Computed values

Re₂VSe₅Te in Cm by rev-vdW-DF2 -> volume 21.1 Å³ per atom
Co₂RhAg₂Al₅ in Amm2 by DFT (PBEsol) (remark: doubtful: a reported test of magnetic order or of stability may not show what is said of it) -> volume 14.0 Å³ per atom